Computed values

Al₃P₂As (space group No. 8) / GGA-PBEsol / ΔH_f -0.5 eV per atom
LiCsTeO₄ (space group No. 82) / PET-MAD-S 1.6 (machine-learned potential) / lowest zone-center optical phonon frequency (negative if imaginary) 64.29 cm-1
Nb₂TaK₃O₉ (space group No. 99), +1.5% shear strain between [110] and [001] / GGA-PBEsol (remark: doubtful: the cells may differ in a second way, such as a distortion that only some of them made, so their differences needn't come from the stated change) / mean nearest-neighbor separation 2.089 Å / minimum distance from O to its nearest neighbors 1.898 Å / longest O–X distance (X = first-shell neighbor) 2.132 Å
HfZrMo2O8 (space group C222) / SCAN (remark: doubtful: it includes the strain energy of another functional's geometry) / ΔH_f -2.9 eV per atom
Zn6S5Te (space group Cm) / PET-OMAD-S (machine-learned potential) / mean atomic volume 21 Å3/atom
Ni₆CoMn (space group No. 123) / GGA-PBEsol / ΔH_f 0.0 eV per atom
Sc₂Ge₂Te₅ (space group No. 164) / LDA (VWN) / theoretical minimum direct energy gap 0.853 eV
In2AlSb3 (space group P3m1) / DFT-LDA / single-crystal elastic constant C33 93.62 GPa / single-crystal elastic constant C44 22.49 GPa / ν_VRH 0.280 / Vickers hardness H_V from an empirical formula 3.834 GPa / speed of sound (longitudinal, polycrystalline) 3.922 km s⁻¹ / transverse wave speed c_T in a polycrystalline solid 2.169 km s⁻¹